{"formula": "Si(nPr)(OMe)3 adsorbed on Si(100)-(2×1), with one OH and one H on each dimer, and every OH on the same side of the row", "case": "non-dissociative adsorption, θ = 0.42 nm⁻²", "xc": "rev-vdW-DF2//r2SCAN+rVV10", "remark": "not checked against measurements", "adsorption energy (negative if bound) [eV]": -0.80}
{"formula": "SiCl4 precursor or reactant on a fluorinated α-Al2O3(0001) surface with 15.3 bridging fluorine atoms per nm²", "case": "non-dissociative adsorption, θ = 0.73 nm⁻²", "xc": "ωB97M-V//r2SCAN+rVV10", "remark": "not checked against measurements", "adsorption energy (negative if bound) [eV]": -0.36}
{"formula": "1-dimethylamino-2-methyl-2-propanol adsorbed on α-cristobalite SiO2(101) with 4.9 single silanols per nm²", "case": "non-dissociative adsorption, θ = 0.61 nm⁻²", "xc": "ωB97M-V//r2SCAN+rVV10", "remark": "the same calculation in r2SCAN+rVV10 missed its lab check", "adsorption energy (negative if bound) [eV]": -1.22}
{"formula": "adsorbed HCOOH on a fluorinated monoclinic HfO2 (-111) surface carrying 18.3 F atoms per nm²", "case": "non-dissociative adsorption, θ = 0.76 nm⁻²", "xc": "ωB97M-V//r2SCAN+rVV10", "remark": "not checked against measurements; the surface is metastable, as it has a lower form; a bond of the surface opens", "adsorption energy (negative if bound) [eV]": -1.28}
{"formula": "NH3 adsorbed on Mo(110) already carrying 8.0 O adatoms per square nanometre", "case": "in-plane cell area 1.12 nm²", "xc": "rev-vdW-DF2", "remark": "this method missed its lab check on clean surfaces", "adsorption energy E_ads (negative = bound) [eV]": -1.16, "shift in adsorption energy vs. the clean surface (positive if weaker) [eV]": -0.04}
{"formula": "Ru(tmm)(CO)3 adsorbed on Ru(0001) precovered with 5.0 O per nm²", "case": "1.59 nm² cell, tmm: trimethylenemethane", "xc": "optB88-vdW//rev-vdW-DF2", "remark": "the same calculation in rev-vdW-DF2 missed its lab check on clean surfaces", "adsorption energy E_ads (negative = bound) [eV]": -2.38}
{"formula": "atomic H adsorbed on fluorinated anatase TiO2(101), with 5.2 terminal F and 5.2 bridging F per nm²", "case": "coverage of 0.86 nm⁻²", "xc": "RPBE-D3//r2SCAN+rVV10", "remark": "not checked against measurements; a self-trapped state could be lower; the gap nearly closes, so it's sensitive to the cell and method", "adsorption energy (negative if bound) [eV]": -2.25, "adsorption energy E_ads, with ½ E(H2) as the adsorbate reference [eV]": 0.04}